## amorphous indium gallium zinc oxide with an atomic ratio of In:Ga:Zn = 4:1:1, O atom (bonded to 2 In, 1 Ga and 1 Zn; to 2 In and 1 Zn without the defect; 2.61 Å from the defect) at interstitial H (charge -1; as H on metal; nearest metals Zn at 1.7 Å, In at 1.8 Å, Ga at 2.8 Å, In at 3.3 Å and In at 3.4 Å)
r2SCAN results
remark: not checked against measurements; a learned potential made the glass; usually not the lowest form at this charge; without the cell's charged background, about 0.2 eV higher per unit of positive charge; with the core hole its sign may differ
initial-state chemical shift of the O 1s binding energy from its mean in the defect-free film: -0.01 eV
ΔE_B(O 1s, initial state) with respect to the same site in the defect-free cell: 0.16 eV

## amorphous In-Ga-Zn oxide (In:Ga:Zn = 2:1:2), O atom (bonded to 1 Ga and 2 Zn; 3.50 Å from the defect) at an O vacancy (charge +2; the missing O was bonded to 2 In and 1 Zn; nearest metals In at 2.2 Å, In at 2.3 Å, Zn at 2.5 Å, Zn at 2.9 Å and Ga at 3.5 Å)
r2SCAN results
remark: not checked against measurements; a learned potential made the glass; without the cell's charged background, about 0.2 eV higher per unit of positive charge; with the core hole its sign may differ
initial-state chemical shift of the O 1s binding energy from its mean in the defect-free film: 0.37 eV
ΔE_B(O 1s, initial state) with respect to the same site in the defect-free cell: 0.33 eV

## amorphous indium gallium zinc oxide with an atomic ratio of In:Ga:Zn = 1:2:1, O atom (bonded to 3 Ga; 3.85 Å from the defect) at interstitial H (charge +1; as a hydroxyl; nearest metals Ga at 2.5 Å, Ga at 2.5 Å, Zn at 2.9 Å, In at 3.0 Å and In at 3.9 Å)
r2SCAN results
remark: not checked against measurements; a learned potential made the glass; without the cell's charged background, about 0.2 eV higher per unit of positive charge; with the core hole its sign may differ
initial-state chemical shift of the O 1s binding energy from its mean in the defect-free film: 0.81 eV
ΔE_B(O 1s, initial state) with respect to the same site in the defect-free cell: 0.15 eV

## gallium zinc oxide (amorphous, 5 Ga per 1 Zn), O atom (neighbours Ga at 1.91 Å (which has 4 O), Zn at 2.03 Å (4 O), Ga at 2.13 Å (5 O), Ga at 2.21 Å (5 O); 3.1 Å from the defect) at an O vacancy (charge +2; the missing O was bonded to 2 Ga and 1 Zn; nearest metals Zn at 2.2 Å, Ga at 2.4 Å, Ga at 2.9 Å, Zn at 3.3 Å and Ga at 3.3 Å)
r2SCAN results
remark: not checked against measurements; a learned potential made the glass; includes a lasting rearrangement of the glass; without the cell's charged background, about 0.2 eV higher per unit of positive charge; with the core hole its sign may differ
initial-state chemical shift of the O 1s binding energy from its mean in the defect-free film: 0.23 eV
ΔE_B(O 1s, initial state) with respect to the same site in the defect-free cell: 0.62 eV

## amorphous In-Ga-Zn oxide (In:Ga:Zn = 1:1:2), O atom (bonded to 1 Ga and 2 Zn; 2.64 Å from the defect) at an O vacancy with one H 4.3 Å away (charge -1; as H on metal; the missing O was bonded to 2 In and 2 Zn; the metals nearest to the vacant site are In at 1.7 Å, Zn at 1.9 Å, Zn at 2.0 Å, Zn at 2.6 Å and Zn at 3.3 Å)
r2SCAN results
remark: not checked against measurements; a learned potential made the glass; it may ionize in a larger cell; metals trap two of the electrons, and in HSE06 such forms are almost never as stable as charge +1; includes a lasting rearrangement of the glass; without the cell's charged background, about 0.2 eV higher per unit of positive charge; with the core hole its sign may differ
initial-state chemical shift of the O 1s binding energy from its mean in the defect-free film: -0.32 eV
ΔE_B(O 1s, initial state) with respect to the same site in the defect-free cell: -0.29 eV

## indium zinc oxide (amorphous, 1 In per 5 Zn), O atom (bonded to 4 Zn; 3.11 Å from the defect) at interstitial H (charge -1; as a hydroxyl; nearest metals Zn at 2.5 Å, Zn at 2.5 Å, Zn at 2.6 Å, Zn at 2.7 Å and In at 2.9 Å)
r2SCAN results
remark: not checked against measurements; a learned potential made the glass; it may ionize in a larger cell; metals trap two of the electrons, and in HSE06 such forms are almost never as stable as charge +1; includes a lasting rearrangement of the glass; without the cell's charged background, about 0.2 eV higher per unit of positive charge; with the core hole its sign may differ
initial-state chemical shift of the O 1s binding energy from its mean in the defect-free film: 0.18 eV
ΔE_B(O 1s, initial state) with respect to the same site in the defect-free cell: 0.08 eV

## indium gallium oxide (amorphous, 3 In per 1 Ga), O atom (bonded to 4 In; 3.56 Å from the defect) at an O vacancy (charge 0; the missing O was bonded to 3 In and 1 Ga; nearest metals In at 1.5 Å, In at 2.4 Å, Ga at 2.5 Å, In at 2.6 Å and In at 2.8 Å)
r2SCAN results
remark: not checked against measurements; a learned potential made the glass; it may ionize in a larger cell; includes a lasting rearrangement of the glass; with the core hole its sign may differ
initial-state chemical shift of the O 1s binding energy from its mean in the defect-free film: 0.12 eV
ΔE_B(O 1s, initial state) with respect to the same site in the defect-free cell: -0.12 eV

## amorphous indium gallium zinc oxide with an atomic ratio of In:Ga:Zn = 1:4:1, O atom (bonded to 1 In and 2 Ga; 2.76 Å from the defect) at an O vacancy holding two H (charge 0; as two H on metals; the missing O was bonded to 1 In, 1 Ga and 1 Zn; nearest metals Zn at 2.1 Å, Ga at 2.2 Å, In at 2.6 Å, Ga at 2.8 Å and Zn at 3.1 Å)
r2SCAN results
remark: not checked against measurements; a learned potential made the glass; with the core hole its sign may differ
initial-state chemical shift of the O 1s binding energy from its mean in the defect-free film: 0.22 eV
ΔE_B(O 1s, initial state) with respect to the same site in the defect-free cell: 0.07 eV

## amorphous indium gallium zinc oxide with an atomic ratio of In:Ga:Zn = 3:1:2, O atom (bonded to 2 In and 1 Ga; 2.51 Å from the defect) at an O vacancy holding two H (charge 0; as two H on metals; the missing O was bonded to 4 In; nearest metals In at 2.1 Å, In at 2.2 Å, In at 2.5 Å, In at 2.5 Å and Ga at 3.6 Å)
r2SCAN results
remark: not checked against measurements; a learned potential made the glass; with the core hole its sign may differ
initial-state chemical shift of the O 1s binding energy from its mean in the defect-free film: -0.41 eV
ΔE_B(O 1s, initial state) with respect to the same site in the defect-free cell: -0.38 eV

## gallium zinc oxide (amorphous, 2 Ga per 1 Zn), O atom (bonded to 2 Ga and 2 Zn; 3.68 Å from the defect) at an O vacancy with one H 2.5 Å away (charge -1; as H on metal; the missing O was bonded to 2 Ga and 2 Zn; the metals nearest to the vacant site are Zn at 1.6 Å, Ga at 2.1 Å, Ga at 2.2 Å, Zn at 2.4 Å and Ga at 3.6 Å)
r2SCAN results
remark: not checked against measurements; a learned potential made the glass; metals trap two of the electrons; without the cell's charged background, about 0.2 eV higher per unit of positive charge; with the core hole its sign may differ
initial-state chemical shift of the O 1s binding energy from its mean in the defect-free film: -0.02 eV
ΔE_B(O 1s, initial state) with respect to the same site in the defect-free cell: -0.08 eV

## gallium zinc oxide (amorphous, 1 Ga per 1 Zn), O atom (bonded to 2 Ga and 2 Zn; 3.98 Å from the defect) at an O vacancy holding two H (charge +2; as one H on metal and a hydroxyl; the missing O was bonded to 2 Ga and 1 Zn; nearest metals Ga at 1.5 Å, Zn at 2.4 Å, Ga at 2.5 Å, Zn at 3.1 Å and Zn at 3.3 Å)
r2SCAN results
remark: not checked against measurements; a learned potential made the glass; without the cell's charged background, about 0.2 eV higher per unit of positive charge; with the core hole its sign may differ
initial-state chemical shift of the O 1s binding energy from its mean in the defect-free film: -0.36 eV
ΔE_B(O 1s, initial state) with respect to the same site in the defect-free cell: 0.00 eV

## amorphous indium gallium zinc oxide with an atomic ratio of In:Ga:Zn = 1:3:6, O atom (neighbours Ga at 1.83 Å (which has 4 O), Zn at 1.85 Å (3 O), Zn at 2.01 Å (4 O); 2.59 Å from the defect) at an O vacancy (charge 0; the missing O was bonded to 2 Ga and 1 Zn; nearest metals Ga at 1.5 Å, Ga at 1.6 Å, Zn at 2.4 Å, Ga at 3.3 Å and Zn at 3.5 Å)
r2SCAN results
remark: not checked against measurements; a learned potential made the glass; with the core hole its sign may differ
initial-state chemical shift of the O 1s binding energy from its mean in the defect-free film: -0.03 eV
ΔE_B(O 1s, initial state) with respect to the same site in the defect-free cell: 0.45 eV

## amorphous In-Ga oxide (In:Ga = 2:1), O atom (of a hydroxyl; neighbours In at 2.15 Å (which has 5 O), In at 2.20 Å (6 O), In at 2.25 Å (6 O); H at 0.986 Å; 0.99 Å from the defect) at interstitial H (charge +1; as a hydroxyl; nearest metals In at 2.5 Å, In at 2.7 Å, Ga at 2.7 Å, In at 2.7 Å and In at 2.9 Å)
r2SCAN results
remark: not checked against measurements; a learned potential made the glass; without the cell's charged background, about 0.2 eV higher per unit of positive charge; with the core hole its sign may differ
initial-state chemical shift of the O 1s binding energy from its mean in the defect-free film: 1.22 eV
ΔE_B(O 1s, initial state) with respect to the same site in the defect-free cell: 1.88 eV

## indium gallium oxide (amorphous, 1 In per 1 Ga), O atom (bonded to 1 In and 2 Ga; 3.21 Å from the defect) at interstitial H (charge -1; as a hydroxyl; nearest metals Ga at 2.4 Å, In at 2.5 Å, In at 2.6 Å, Ga at 2.6 Å and Ga at 2.8 Å)
r2SCAN results
remark: not checked against measurements; a learned potential made the glass; it may ionize in a larger cell; metals trap two of the electrons, and in HSE06 such forms are almost never as stable as charge +1; includes a lasting rearrangement of the glass; without the cell's charged background, about 0.2 eV higher per unit of positive charge; with the core hole its sign may differ
initial-state chemical shift of the O 1s binding energy from its mean in the defect-free film: -0.02 eV
ΔE_B(O 1s, initial state) with respect to the same site in the defect-free cell: -0.03 eV

## indium zinc oxide (amorphous, 1 In per 3 Zn), O atom (bonded to 1 In and 3 Zn; 3.43 Å from the defect) at an O vacancy holding one H (charge +1; as H on metal; the missing O was bonded to 1 In and 3 Zn; nearest metals Zn at 1.8 Å, Zn at 2.0 Å, In at 2.4 Å, Zn at 2.5 Å and Zn at 3.0 Å)
r2SCAN results
remark: not checked against measurements; a learned potential made the glass; without the cell's charged background, about 0.2 eV higher per unit of positive charge; with the core hole its sign may differ
initial-state chemical shift of the O 1s binding energy from its mean in the defect-free film: 0.12 eV
ΔE_B(O 1s, initial state) with respect to the same site in the defect-free cell: 0.06 eV

## indium zinc oxide (amorphous, 2 In per 1 Zn), O atom (bonded to 3 In; to 3 In and 1 Zn without the defect; 3.60 Å from the defect) at two interstitial H from a split H2 (charge 0; as one H on metal and a hydroxyl; the metals nearest to either H are Zn at 1.6 Å, Zn at 2.4 Å, In at 2.5 Å, Zn at 2.6 Å and In at 2.7 Å)
r2SCAN results
remark: not checked against measurements; a learned potential made the glass; with the core hole its sign may differ
initial-state chemical shift of the O 1s binding energy from its mean in the defect-free film: -0.43 eV
ΔE_B(O 1s, initial state) with respect to the same site in the defect-free cell: -0.09 eV

## indium gallium oxide (amorphous, 1 In per 2 Ga), O atom (bonded to 1 In and 2 Ga; 2.97 Å from the defect) at an O vacancy holding two H (charge 0; as two H on metals; the missing O was bonded to 2 In and 1 Ga; nearest metals Ga at 1.9 Å, Ga at 2.7 Å, In at 2.9 Å, Ga at 3.2 Å and In at 3.3 Å)
r2SCAN results
remark: not checked against measurements; a learned potential made the glass; with the core hole its sign may differ
initial-state chemical shift of the O 1s binding energy from its mean in the defect-free film: -0.20 eV
ΔE_B(O 1s, initial state) with respect to the same site in the defect-free cell: 0.03 eV

## amorphous InGaZnO4, O atom (bonded to 4 In; 3.67 Å from the defect) at an O vacancy with one H 4.1 Å away (charge -1; as H on metal; the missing O was bonded to 2 Ga and 1 Zn; the metals nearest to the vacant site are In at 2.0 Å, In at 2.1 Å, In at 2.4 Å, Ga at 2.8 Å and Ga at 3.5 Å)
r2SCAN results
remark: not checked against measurements; a learned potential made the glass; it may ionize in a larger cell; metals trap two of the electrons, and in HSE06 such forms are almost never as stable as charge +1; without the cell's charged background, about 0.2 eV higher per unit of positive charge; with the core hole its sign may differ
initial-state chemical shift of the O 1s binding energy from its mean in the defect-free film: 0.14 eV
ΔE_B(O 1s, initial state) with respect to the same site in the defect-free cell: 0.13 eV

## amorphous Ga2O3, O atom (bonded to 3 Ga; 2.62 Å from the defect) at an O vacancy holding one H (charge -1; as H on metal; the missing O was bonded to 3 Ga; nearest metals Ga at 1.5 Å, Ga at 1.7 Å, Ga at 2.0 Å, Ga at 3.1 Å and Ga at 3.3 Å)
r2SCAN results
remark: not checked against measurements; a learned potential made the glass; metals trap two of the electrons; without the cell's charged background, about 0.2 eV higher per unit of positive charge; with the core hole its sign may differ
initial-state chemical shift of the O 1s binding energy from its mean in the defect-free film: 0.21 eV
ΔE_B(O 1s, initial state) with respect to the same site in the defect-free cell: 0.02 eV

## gallium zinc oxide (amorphous, 1 Ga per 2 Zn), O atom (bonded to 1 Ga and 3 Zn; 2.91 Å from the defect) at interstitial H (charge -1; as a hydroxyl; nearest metals Zn at 2.2 Å, Zn at 2.4 Å, Zn at 2.5 Å, Zn at 2.6 Å and Zn at 2.7 Å)
r2SCAN results
remark: not checked against measurements; a learned potential made the glass; metals trap two of the electrons, and in HSE06 such forms are almost never as stable as charge +1; includes a lasting rearrangement of the glass; without the cell's charged background, about 0.2 eV higher per unit of positive charge; with the core hole its sign may differ
initial-state chemical shift of the O 1s binding energy from its mean in the defect-free film: 0.29 eV
ΔE_B(O 1s, initial state) with respect to the same site in the defect-free cell: -0.04 eV

## indium gallium oxide (amorphous, 1 In per 5 Ga), O atom (bonded to 3 Ga; 2.87 Å from the defect) at an O vacancy (charge 0; the missing O was bonded to 3 Ga; nearest metals Ga at 1.5 Å, Ga at 1.5 Å, Ga at 3.4 Å, Ga at 3.7 Å and Ga at 3.7 Å)
r2SCAN results
remark: not checked against measurements; a learned potential made the glass; includes a lasting rearrangement of the glass; with the core hole its sign may differ
initial-state chemical shift of the O 1s binding energy from its mean in the defect-free film: 0.03 eV
ΔE_B(O 1s, initial state) with respect to the same site in the defect-free cell: -0.12 eV

## gallium zinc oxide (amorphous, 1 Ga per 5 Zn), O atom (bonded to 4 Zn; 3.59 Å from the defect) at an O vacancy (charge +2; the missing O was bonded to 1 Ga and 3 Zn; nearest metals Zn at 1.8 Å, Zn at 2.1 Å, Zn at 2.3 Å, Ga at 2.5 Å and Zn at 3.2 Å)
r2SCAN results
remark: not checked against measurements; a learned potential made the glass; without the cell's charged background, about 0.2 eV higher per unit of positive charge; with the core hole its sign may differ
initial-state chemical shift of the O 1s binding energy from its mean in the defect-free film: -0.36 eV
ΔE_B(O 1s, initial state) with respect to the same site in the defect-free cell: -0.23 eV

## amorphous In-Zn oxide (In:Zn = 1:2), O atom (bonded to 2 In and 1 Zn; to 2 In and 2 Zn without the defect; 2.44 Å from the defect) at an O vacancy (charge +2; the missing O was bonded to 2 In and 2 Zn; nearest metals Zn at 1.9 Å, In at 1.9 Å, Zn at 2.0 Å, In at 2.5 Å and Zn at 3.0 Å)
r2SCAN results
remark: not checked against measurements; a learned potential made the glass; without the cell's charged background, about 0.2 eV higher per unit of positive charge; with the core hole its sign may differ
initial-state chemical shift of the O 1s binding energy from its mean in the defect-free film: -0.42 eV
ΔE_B(O 1s, initial state) with respect to the same site in the defect-free cell: -0.22 eV

## amorphous indium gallium zinc oxide with an atomic ratio of In:Ga:Zn = 5:1:3, O atom (bonded to 2 In and 2 Zn; 2.80 Å from the defect) at interstitial H (charge -1; as a hydroxyl; nearest metals In at 2.5 Å, In at 2.5 Å, Zn at 2.5 Å, In at 2.6 Å and In at 2.7 Å)
r2SCAN results
remark: not checked against measurements; a learned potential made the glass; it may ionize in a larger cell; metals trap two of the electrons, and in HSE06 such forms are almost never as stable as charge +1; includes a lasting rearrangement of the glass; without the cell's charged background, about 0.2 eV higher per unit of positive charge; with the core hole its sign may differ
initial-state chemical shift of the O 1s binding energy from its mean in the defect-free film: -0.19 eV
ΔE_B(O 1s, initial state) with respect to the same site in the defect-free cell: -0.10 eV

## a-In₂O₃, O atom (bonded to 3 In; 3.31 Å from the defect) (the higher in shift of 2 such) at interstitial H (charge +1; as a hydroxyl; nearest metals In at 2.7 Å, In at 2.7 Å, In at 2.7 Å, In at 3.2 Å and In at 3.8 Å)
r2SCAN results
remark: not checked against measurements; a learned potential made the glass; the structure isn't a minimum in HSE06; without the cell's charged background, about 0.2 eV higher per unit of positive charge; with the core hole its sign may differ
initial-state chemical shift of the O 1s binding energy from its mean in the defect-free film: -0.19 eV
ΔE_B(O 1s, initial state) with respect to the same site in the defect-free cell: 0.32 eV

## amorphous indium gallium zinc oxide with an atomic ratio of In:Ga:Zn = 1:3:2, O atom (bonded to 2 Ga and 1 Zn; 1.94 Å from the defect) at interstitial H (charge -1; as a hydroxyl; nearest metals Ga at 2.3 Å, Zn at 2.4 Å, Zn at 2.7 Å, In at 2.8 Å and Ga at 2.8 Å)
r2SCAN results
remark: not checked against measurements; a learned potential made the glass; metals trap two of the electrons, and in HSE06 such forms are almost never as stable as charge +1; includes a lasting rearrangement of the glass; without the cell's charged background, about 0.2 eV higher per unit of positive charge; with the core hole its sign may differ
initial-state chemical shift of the O 1s binding energy from its mean in the defect-free film: 0.27 eV
ΔE_B(O 1s, initial state) with respect to the same site in the defect-free cell: 0.20 eV

## amorphous In-Ga-Zn oxide (In:Ga:Zn = 3:1:1), O atom (bonded to 3 In; 2.82 Å from the defect) at interstitial H (charge -1; as H on metal; nearest metals In at 1.8 Å, In at 1.9 Å, In at 3.1 Å, In at 3.3 Å and Ga at 3.4 Å)
r2SCAN results
remark: not checked against measurements; a learned potential made the glass; usually not the lowest form at this charge; without the cell's charged background, about 0.2 eV higher per unit of positive charge; with the core hole its sign may differ
initial-state chemical shift of the O 1s binding energy from its mean in the defect-free film: -0.05 eV
ΔE_B(O 1s, initial state) with respect to the same site in the defect-free cell: -0.28 eV

## amorphous indium gallium zinc oxide with an atomic ratio of In:Ga:Zn = 3:2:1, O atom (bonded to 1 In, 1 Ga and 1 Zn; to 1 In, 1 Ga and 2 Zn without the defect; 2.78 Å from the defect) at an O vacancy holding one H (charge -1; as H on metal; the missing O was bonded to 1 In, 2 Ga and 1 Zn; nearest metals Ga at 1.8 Å, Ga at 2.2 Å, In at 2.5 Å, Ga at 3.0 Å and Zn at 3.2 Å)
r2SCAN results
remark: not checked against measurements; a learned potential made the glass; it may ionize in a larger cell; metals trap two of the electrons, and in HSE06 such forms are almost never as stable as charge +1; includes a lasting rearrangement of the glass; without the cell's charged background, about 0.2 eV higher per unit of positive charge; with the core hole its sign may differ
initial-state chemical shift of the O 1s binding energy from its mean in the defect-free film: 0.35 eV
ΔE_B(O 1s, initial state) with respect to the same site in the defect-free cell: 0.06 eV

## amorphous In-Ga-Zn oxide (In:Ga:Zn = 2:1:3), O atom (bonded to 1 In and 3 Zn; 3.92 Å from the defect) at interstitial H (charge +1; as a hydroxyl; nearest metals Zn at 2.3 Å, Ga at 2.5 Å, Ga at 2.6 Å, In at 2.6 Å and In at 2.9 Å)
r2SCAN results
remark: not checked against measurements; a learned potential made the glass; without the cell's charged background, about 0.2 eV higher per unit of positive charge; with the core hole its sign may differ
initial-state chemical shift of the O 1s binding energy from its mean in the defect-free film: -0.24 eV
ΔE_B(O 1s, initial state) with respect to the same site in the defect-free cell: 0.01 eV

## amorphous indium gallium zinc oxide with an atomic ratio of In:Ga:Zn = 4:2:3, O atom (bonded to 1 In, 1 Ga and 1 Zn; to 1 In, 2 Ga and 1 Zn without the defect; 2.73 Å from the defect) at an O vacancy holding two H (charge 0; as two H on metals; the missing O was bonded to 1 In, 1 Ga and 2 Zn; nearest metals Ga at 1.6 Å, Zn at 1.9 Å, In at 2.5 Å, Zn at 2.7 Å and Zn at 3.4 Å)
r2SCAN results
remark: not checked against measurements; a learned potential made the glass; with the core hole its sign may differ
initial-state chemical shift of the O 1s binding energy from its mean in the defect-free film: -0.49 eV
ΔE_B(O 1s, initial state) with respect to the same site in the defect-free cell: -0.50 eV

## indium zinc oxide (amorphous, 5 In per 1 Zn), O atom (bonded to 3 In and 1 Zn; 3.41 Å from the defect) at an O vacancy (charge 0; the missing O was bonded to 3 In; nearest metals In at 1.5 Å, In at 1.9 Å, In at 2.7 Å, In at 2.8 Å and Zn at 2.9 Å)
r2SCAN results
remark: not checked against measurements; a learned potential made the glass; with the core hole its sign may differ
initial-state chemical shift of the O 1s binding energy from its mean in the defect-free film: 0.21 eV
ΔE_B(O 1s, initial state) with respect to the same site in the defect-free cell: -0.13 eV